Simulation summary

Calculations on Sr₃WO₆ (tristrontium tungstate) in C2/m (-1% (010) biaxial strain) with DFT-PBEsol yield a mean electron effective mass of 0.93 electron masses. Calculations on InScN2 in P3m1 with DFT-r2SCAN yield a mean electron effective mass of 0.16 electron masses. With DFT (LDA), we obtain for Pb₂SrTe₃ in Immm a mean electron effective mass of 0.14 electron masses. With r2SCAN-L, we obtain for Li₂MgS₄Si in I4̄2m a mean electron effective mass of 0.54 electron masses. Calculations on Cu₂HgS₄Ti in I4̄2m (+2.25% axial strain in the [100] direction) with WC yield a mean electron effective mass of 0.68 electron masses. With SG4, we obtain for Yb₂O₂S (ytterbium oxysulfide) in P3̄m1 (under an applied pressure of 12 GPa) (remark: doubtful) a mean electron effective mass of 0.63 electron masses. With rSCAN, we obtain for Ag₂Br₃Cs in Cmcm a mean electron effective mass of 0.35 electron masses. With rev-vdW-DF2, we obtain for CSe₂ (carbon diselenide) in P4₂/mnm (remark: doubtful: it relaxed to a cell whose proportions differ from the given one's by over 8%) a mean electron effective mass of 1.10 electron masses. Calculations on C₆Ge₆Si₃Sn in Pm (+2% biaxial (001) strain at constant perpendicular cell length) with TASK yield a mean electron effective mass of 0.24 electron masses. With HSE06+D3, we obtain for C₄H₄O₂ in P2₁ (under an applied pressure of 0.5 GPa) a mean electron effective mass of 1.69 electron masses. Calculations on B₂CaSe₄ in Cccm (same cell size and shape as CaB₂S₄) with LAK yield a mean electron effective mass of 0.41 electron masses. With r2SCAN+D3(BJ), we obtain for C₂H₁₂Ga₂N₂ in P2₁/c (+1.5% shear deformation between [001] and [010]) a mean electron effective mass of 1.02 electron masses. With DFT-PBEsol, we obtain for BiBr₆Cs₂In in Fm3̄m (+2% (001) biaxial strain) a mean electron effective mass of 0.13 electron masses. Calculations on AlO₆Sc₃ in R3 (under an applied pressure of 9 GPa) with DFT-r2SCAN (remark: doubtful) yield a mean electron effective mass of 2.29 electron masses. With DFT-r2SCAN, we obtain for RbCuF6 in R-3m (remark: doubtful) a mean electron effective mass of 2.95 electron masses. With DFT (LDA), we obtain for CsO₃RbSn₂ in R3̄m (+1.2% shear deformation between [11̄00] and [0001]) a mean electron effective mass of 0.23 electron masses. With rVV10, we obtain for Cl₂GaI₂Y in P1̄ (+2% biaxial (001) strain at constant perpendicular cell length) (remark: doubtful) a mean electron effective mass of 1.20 electron masses. Calculations on Hf₂O₈SiTi in P2/m (under an applied pressure of 3 GPa) with DFT-r2SCAN (remark: doubtful) yield a mean electron effective mass of 1.38 electron masses. Calculations on C₄Cl₃CoO₄Sn in R3 with r2SCAN+rVV10 yield a mean electron effective mass of 2.64 electron masses. With DFT-PBEsol, we obtain for GeLi₈O₈Sn in Amm2 (+1.5% shear deformation between [010] and [001]) a mean electron effective mass of 0.58 electron masses. Calculations on Hg₂S₇Zn₅ in I4̄m2 (-3% biaxial (001) strain at constant perpendicular cell length) with DFT-PBEsol yield a mean electron effective mass of 0.15 electron masses. Calculations on C₄F₂O₂Tl in P1̄ (+0.75% axial strain in the [010] direction) with DFT-PBEsol yield a mean electron effective mass of 1.47 electron masses. With DFT-r2SCAN, we obtain for O₇Sc₂Sn₂ in C2/m a mean electron effective mass of 0.49 electron masses. Calculations on WO₃ (tungstic oxide) in P4̄2₁m (+1.5% biaxial (110) strain at constant perpendicular cell length) with DFT-r2SCAN (remark: doubtful) yield a mean electron effective mass of 0.39 electron masses. Experiment gives unstrained WO3 (P21/c) an electron mass of 0.9 m_e (298 K, approximate value).